First-principles data

When the (111) surface of diamond-cubic Ge [Fd-3m] (16.4 Å film, hydrogen-capped) is calculated with WC (remark: doubtful: it includes the strain energy of another functional's geometry), the γ (relative to bulk and molecular H2) is 0.338 J/m^2.